According to r2SCAN+rVV10, a surface Si atom (bonded to 4 Ni and Si, and to N of the adsorbate; level with the adsorbate-free surface's top heavy atom) beside intact adsorbed HNMe2 on clean (010)-oriented NiSi surface (Pnma convention, b shorter than a and c) (coverage 0.89 per nm²) (remark: the thin slab distorts; the surface is metastable, as it has a lower form) has a shortest Si–Ni bond length of 2.24 angstrom, a maximum Si–Ni bond length of 2.40 angstrom, a length of the Si–Si bond of 2.46 angstrom and a length of the Si-N bond to the adsorbed species of 1.96 angstrom.